With LDA on r2SCAN+rVV10 geometries, we obtain for a substrate-free ZrO₂ film with a thickness of 6 cation layers, cut parallel to the (001) plane of the polar Pca21 crystal (polar axis along c, 1×2 supercell (53 Å²) with 2 OH⁻ adsorbed on the positive surface and 2 H⁺ on the negative surface, 2 Gd substituting for Zr and 1 oxygen vacancy, dopants in the outermost cation layer of the negative polar surface) (remark: not checked against measurements; includes a lasting rearrangement of the host) a solution energy (taking up bixbyite Gd2O3 and giving off monoclinic ZrO2) of -0.474 eV per Gd.
Calculations on a free-standing (111) film of 6 cation layers cut from polar orthorhombic (Pca21) Hf0.5Zr0.5O2 (polar axis c, Hf and Zr in alternate planes, with 1 × (OH⁻ added on the positive face and H⁺ added on the negative face), doped with 2 Gd for Hf and 1 O vacancy per 45 Å² cell, dopants in the outermost cation layer at the polarization's positive face) with PBEsol on r2SCAN+rVV10 geometries (remark: not checked against measurements; includes a lasting rearrangement of the host) yield a solution energy (taking up bixbyite Gd2O3 and giving off monoclinic HfO2) of -0.896 eV per Gd.